Computed values

Task: estimate the PBEsol+D3(BJ) result for orthorhombic SrGaBi [Pnma, orthorhombic] (remark: doubtful: it includes the strain energy of another functional's geometry).
Answer: formation energy -0.54 eV per atom

Task: estimate the LAK result for monoclinic Ca$_{2}$PdNiAs$_{4}$ [Pm, monoclinic].
Answer: computed band gap 0.00 eV

Task: estimate the HISS result for the (11-20) surface of MgLaCu2Ga2 [P-3m1] (8.5 Å film) (remark: doubtful: it includes the strain energy of another functional's geometry).
Answer: surface energy 1.19 J/m²

Task: estimate the HISS+SOC result for the (010) surface plane of monoclinic CaMg$_{5}$Se$_{6}$ [C2/m, monoclinic] (11.7 Å thick layer).
Answer: computed smallest direct gap 2.293 eV